Calculated properties

HSE06 predicts that P at the O position (site 2 of 8) in Hf3ZrO8 (Pm, no. 6) (substituted fraction x = 1/16) (remark: doubtful) has a theoretical widest gap near the Fermi level of 1.513 eV. r²SCAN predicts that Bi substituting for Sn (next to 2 Ge and 2 Sn) in Si2GeSn (Pmm2) (1 in 8) has a density of states within about 0.4 eV of the Fermi level of 0.171 states/eV per atom. HSE06 predicts that Ti at the Zr position in cesium metazirconate (Cmcm, no. 63) (substituted fraction x = 1/6) has a theoretical widest gap near the Fermi level of 5.323 eV and a theoretical gap between filled and empty levels of 5.323 eV. LDA predicts that the (10-10) facet of cesium dibromoiodate(I) (R-3m, no. 166) (film 3.7 angstroms in thickness) (remark: doubtful: it includes the strain energy of another functional's geometry) has a surface energy of 0.13 J/m2. PET-OMat-S (machine-learned potential) predicts that SrMgGa4 (P-6m2, no. 187) has a formation energy of -0.32 eV/atom. PET-MAD-S 1.6 (machine-learned potential) predicts that Sn5STe4 (R-3m) has an elastic constant C44 of 34.70 GPa, a Poisson's ratio (Hill average) of 0.275, a longitudinal speed of sound in a polycrystal of 3.354 km/s, a transverse speed of sound in a polycrystal of 1.869 km/s and an elastic Debye temperature of 197.6 K. optPBE-vdW predicts that a neutral La-on-Mg antisite (14-fold site) in Mg3La4Ag (P4/mmm) (32-atom cell) has a density of states within about 0.4 eV of the Fermi level of 1.124 states/eV per atom. LDA predicts that a hafnium dioxide(010) slab (Pbcn, no. 60) (film 11.4 angstroms in thickness) (remark: doubtful: it includes the strain energy of another functional's geometry) has a surface energy of 1.70 J/m2. LDA predicts that a neutral vacancy on the Sn sublattice in CuSnBiSe3 (P21/m, no. 11) (24-site supercell, all Δμ = 0 relative to the elemental phases) (remark: doubtful: it includes the strain energy of another functional's geometry) has a formation energy of 0.98 eV. r²SCAN predicts that Fe2CoPt3Ni2 (Pmmm) has a lattice constant a of 3.618 Å, a lattice constant b of 3.802 Å and a lattice constant c of 7.508 Å. r²SCAN predicts that VMo (Fd-3m) has a formation energy of -0.11 eV/atom. r2SCAN+rVV10 predicts that Co at the Cu position in AuCuZn2 (Pmmn, no. 59) (substituted fraction x = 1/8) has a density of states within about 0.4 eV of the Fermi level of 0.265 states/eV per atom, a spin polarisation near the Fermi level of -4.37 %, a net spin moment of the cell of 1.713 μB and a largest spin moment on one atom of 1.766 μB.